Simulation summary

Q: What does GGA-PBEsol give for tetragonal ordered Ba0.5Sr0.5HfO3 [P4/mmm] (at the lattice parameters of BaSrTi2O6)?
A: The theoretical smallest direct gap is 3.789 eV.

Q: What does HSE06@PBE give for rhombohedral ordered Mg3Sb1.5As0.5 [R-3m] (pressurized to 2 GPa)?
A: The theoretical band gap is 0.73 eV.

Task: estimate the r²SCAN result for tetragonal PbZnGeSe4 [I-4].
Answer: electron effective mass 0.65 m_e

Task: estimate the PET-OMat-S (machine-learned potential) result for tetragonal MgAuBi [P4/nmm] (remark: without LO-TO splitting).
Answer: highest zone-center phonon 185 cm-1

Q: What does LDA give for trigonal ordered GaSe0.75S0.25 [P3m1] (P3m1-type order, 0% pairs of dissimilar atoms) (remark: doubtful: it includes the strain energy of another functional's geometry)?
A: The energy relative to the P3m1 order with 17% unlike pairs is 0.212 meV/atom.

Task: estimate the GGA-PBE result for rhombohedral LiMoN2 [R3m] (+2% equibiaxial strain in (10-10), other strain components zero).
Answer: mean distance to the nearest neighbour 2.101 Å, shortest distance from N to its first shell of neighbours 2.073 Å and longest distance from N to its first shell of neighbours 2.445 Å

Task: estimate the WC result for tetragonal ordered PbTi0.5Hf0.5O3 [P4/mmm].
Answer: formation energy -2.57 eV/atom

Q: What does GGA-PBE give for geikielite (magnesium titanium trioxide) [R-3] (remark: doubtful)?
A: The hole mass (harmonic mean over directions) is 2.358 m_e.

Task: estimate the vdW-DF-cx result for Mn4SeTe3 [P4mm] (remark: not the ground state).
Answer: density of states within about 0.2 eV of the Fermi level 0.803 states/eV per atom, spin polarisation near the Fermi level 58.31 % and largest spin moment on one atom 1.688 μB

Task: estimate the GGA-PBEsol result for wurtzite gallium(III) antimonide (remark: doubtful).
Answer: density 5.575 g/cm³
Measurements on GaSb (F-43m) find a density of 5.61 g/cm³ (300 K).

Q: What does PBE+D3(BJ) give for rhombohedral Cd2AsI [R3m]?
A: The lowest optical phonon at the zone centre (negative if imaginary) is 28.52 cm⁻¹.

Task: estimate the GGA-PBEsol result for tetragonal ordered Sc0.5Al0.5N [P4/mmm] (uniaxial [100] strain of +1%).
Answer: energy relative to the unstrained cell 1.207 meV/atom and uniaxial stress, positive in tension 4.322 GPa